First-principles data

Crystal & Space group & System & Method & Calculated E$_{g}$ [eV] \\
\hline
Mo$_{2}$SSe$_{2}$Te & P3m1 & +2% biaxial strain in the (0001) plane & evGW@r2SCAN & 0.68 \\
C$_{14}$H$_{24}$Ge$_{2}$ & C2/m & - & r2SCAN+D3(BJ) & 4.86 \\